Simulation summary

Compound, Case, Theory, Remark, Result
monoclinic HfO₂, "tin–nitrogen defect pair (Sn_Hf–Nᵢ), charge -3, on the O site with 3 Hf at 2.04 to 2.14 Å, atom: Sn with 6 O at 2.04 to 2.32 Å and 1 N at 2.14 Å, part of the defect", HSE06 ΔSCF on r²SCAN geometries, "such values missed their lab check, which had only other elements", core-level Sn 3d binding-energy shift (relative to Sn on Hf's site at charge 0) -0.89 eV
O-vacancy defect near the interface of an amorphous HfO₂ film on amorphous InGaZnO₄, "at a depth of 4.3 Å in amorphous HfO₂ from interface 1, 3-fold coordinated by Hf", HSE06 hybrid DFT, one site in one model; one charge is only metastable; a nearby site is lower; a lower state of another sort isn't counted; includes a wider rearrangement of the stack; a charge may be bound only by the small cell; a lower structure may be missing; this method missed its lab check; includes rebonding, mass-weighted displacement ΔQ between the charge states (+2/0) 21.5 amu^½ Å